With WC, we obtain for MgGeN$_{2}$O$_{8}$ (C2/m) an average electron effective mass of 0.48 m_e. With r2SCAN, we obtain for BeZnPbTe$_{3}$ (Cc) an average electron effective mass of 0.37 m_e.